Simulation summary

1. Ba2Ag3Se2S2 [I4/mmm]: rev-vdW-DF2 density of states N(E) averaged over approximately E_F ± 0.2 eV 0.226 states/eV per atom
2. CdAlBiTe [Cm]: DFT-PBEsol volume per atom 33.0 Å^3/atom
3. CsKZnSn [P2_1/m], neutral Sn antisite on the Zn site (Sn_Zn), 32-atom host supercell: HISS theoretical maximum gap around the Fermi energy 0.672 eV, theoretical HOMO-LUMO energy gap ΔE_HL 0.672 eV
4. Ru2AlSi(110) [P4/mmm], 6.2 Å thick film: DFT-r2SCAN workfunction 4.75 eV
5. CsCl-type USb(110), 7.8 Å thick film: MGGAC net spin moment 1.52 μB per atom
6. ZrMo4, (100)-oriented slab, approx. thickness: 7 Å, orientation: {210} (parent cubic basis), substitution: W for outermost Mo: optPBE-vdW workfunction 4.62 eV
7. InGa2AlO6 [C2/c], (001) surface, 10.4 Å film: vdW-DF2 theoretical minimum direct energy gap 1.593 eV
8. Cs2KCrBr6 [Fm-3m], neutral F interstitial, 30-atom cell: DD-RSH-CAM (remark: doubtful) theoretical maximum gap around the Fermi energy 2.921 eV
9. TlCr5S8 [C2/m]: HSEsol (remark: not the ground state) theoretical maximum gap around the Fermi energy 1.538 eV, theoretical HOMO-LUMO energy gap ΔE_HL 1.538 eV, maximum spin magnetic moment on a single atom 2.981 μ_B
10. B2 PdCu [Pm-3m], Mg substituting for Pd, 25% Mg: DFT-PBEsol density of states N(E) averaged over approximately E_F ± 0.4 eV 0.337 states/eV per atom
11. Ti6C2O [P42/mnm], B substituting for C, 12.5% B: HSEsol density of states N(E) averaged over approximately E_F ± 0.4 eV 0.387 states/eV per atom
12. Lu4Hf3O12(010) [P-1], 12.1 Å thick film: DFT-HSE06 surface energy γ 1.33 J/m^2
13. Ca3InN3 [P6_3/m]: r²SCAN+SOC volume per atom 17.2 Å^3/atom
14. LaPd6In [P4/mmm], neutral Pd vacancy (next to 4 La and 8 Pd), 32-atom cell: r²SCAN+SOC theoretical HOMO-LUMO energy gap ΔE_HL 0.000 eV
15. AgGe2As3(010) [Cc], 6.1 Å thick film: DFT-r2SCAN mean nearest-neighbour distance 2.428 angstrom, film thickness (nucleus to nucleus) 4.411 angstrom, shortest interatomic distance d_min 2.392 angstrom
16. Mo2CrRuN4 [P-3m1], O substituting for N (next to 3 Mo and 3 Ru), 1 in 16: HISS density of states N(E) averaged over approximately E_F ± 0.4 eV 0.181 states/eV per atom, DOS spin polarization near E_F -15.38 %, net spin magnetization integrated over the cell 10.42 μ_B, maximum spin magnetic moment on a single atom 2.634 μ_B
17. MnFe2Ni3 [C2/m], (110) surface, 9.3 Å film: DFT-r2SCAN net spin moment 2.04 μB per atom
18. Mg11ScB4N12 [Cm], dopants far apart: DFT-r2SCAN minimum Sc–Sc separation 5.389 angstrom
19. Ca2Ir2GaAl [C2/c], Ru on the Ir site (Ru_Ir), substitution level 1/8: DFT-r2SCAN ΔE_sub 1.32 eV
20. LaY2RhPd2Sn3 [Amm2], (010) surface, 6.5 Å film: HSE03 workfunction 3.22 eV
21. PdHF6 [C2/m]: rev-vdW-DF2 density of states N(E) averaged over approximately E_F ± 0.4 eV 0.723 states/eV per atom
22. Sc3NiCu2(010) [Cmmm], 6.7 Å thick film: DFT-HSE06 workfunction 3.44 eV
23. BaSrCa2Pt [P4/mmm], neutral Ca antisite on the Ba site (Ca_Ba), 30-atom supercell, referenced to the pure elements: rMS-RPBEl (remark: doubtful: it includes the strain energy of another functional's geometry) ΔE_f -0.15 eV
24. NbW3Mo2 [P4/mmm]: optB88-vdW density of states N(E) averaged over approximately E_F ± 0.4 eV 0.495 states/eV per atom